Compound; Case; Method; Result
Pca2₁ Hf0.5Zr0.5O2 with 12.5% Gd on cation sites, compensated by vacancies on 3.12% of O sites; +2% biaxial strain relative to the polar phase's (001) plane, lowest-energy orientation for this phase, one Hf14Zr14Gd4O62 SQS cell; r2SCAN+rVV10; "average effective coordination number of Gd 6.8; average first-shell bond length of Gd 2.334 angstrom; average effective coordination number of Hf 6.4; average first-shell bond length of Hf 2.128 angstrom; average effective coordination number of Zr 6.4; average first-shell bond length of Zr 2.148 angstrom"
antipolar orthorhombic (Pbca) HfO2 with Gd on 6.25% of the cation sites and compensating vacancies on 1.56% of the O sites; clamped to the polar phase's (001) plane at +1% biaxial strain, in its own lowest orientation, one quasi-random Hf30Gd2O63 cell; r2SCAN+rVV10; "average effective coordination number of Gd 6.9; average first-shell bond length of Gd 2.321 angstrom; average effective coordination number of Hf 6.6; average first-shell bond length of Hf 2.133 angstrom; average effective coordination number of O 3.4; average first-shell bond length of O 2.138 angstrom"